r2SCAN meta-GGA run on orthorhombic Zn₅OsSc₆ (space group Cmmm, orthorhombic) finished: R at λ = 450 nm = 49 %, R at λ = 550 nm = 48 %, R at λ = 633 nm = 46 %, R at λ = 650 nm = 46 %
r2SCAN meta-GGA run on tetragonal Ag₂BaSi₂ (space group P4/nmm, tetragonal) finished: R at λ = 450 nm = 31 %, R at λ = 550 nm = 46 %, R at λ = 633 nm = 59 %, R at λ = 650 nm = 59 %
r2SCAN meta-GGA run on hexagonal Mg₁₄YLa (space group P6̄m2, hexagonal) finished: R at λ = 450 nm = 73 %, R at λ = 550 nm = 77 %, R at λ = 633 nm = 78 %, R at λ = 650 nm = 79 %
r2SCAN+U run on tetragonal NiSr₂O₃F (space group I4mm, tetragonal) finished: R at λ = 450 nm = 12 %, R at λ = 550 nm = 14 %, R at λ = 633 nm = 8 %, R at λ = 650 nm = 8 %
r2SCAN meta-GGA run on orthorhombic MoZr (space group Imma, orthorhombic) finished: R at λ = 450 nm = 56 %, R at λ = 550 nm = 56 %, R at λ = 633 nm = 56 %, R at λ = 650 nm = 57 %
r2SCAN+rVV10 run on monoclinic Ba₄TeI₄ (space group C2/m, monoclinic) finished: R at λ = 450 nm = 7 %, R at λ = 550 nm = 4 %, R at λ = 633 nm = 3 %, R at λ = 650 nm = 3 %
r2SCAN+rVV10 run on antiperovskite SnBa₃O finished: R at λ = 450 nm = 32 %, R at λ = 550 nm = 39 %, R at λ = 633 nm = 40 %, R at λ = 650 nm = 39 %
r2SCAN meta-GGA run on YZn2Ga (space group P63/mmc) finished: R at λ = 450 nm = 62 %, R at λ = 550 nm = 66 %, R at λ = 633 nm = 64 %, R at λ = 650 nm = 64 %